DFT results

## NiAs-type SnCu in No. 194
LDA results
electronic DOS in a window of about ±0.4 eV centered on the Fermi energy: 0.366 states/eV per atom

## C1 Hf2 N3 Ti2 in No. 160
PBE results
electronic DOS in a window of about ±0.4 eV centered on the Fermi energy: 0.341 states/eV per atom